Within r2SCAN+rVV10, an M-phase (P21/c) Hf0.5Zr0.5O2 (011) film with 8 layers of metal ions and vacuum on both sides (Hf and Zr in alternate planes, with 4 H2O taken up on each face per 38 Å² cell) (remark: not checked against measurements) is found to have a surface stress component parallel to the 5.11 Å lattice vector (positive = tensile) of 0.01 N/m, a surface stress perpendicular to the 5.11 Å cell edge (tensile positive) of 0.24 N/m and an absolute off-diagonal component of the surface stress tensor, with one axis along the 5.11 Å cell edge of 0.31 N/m.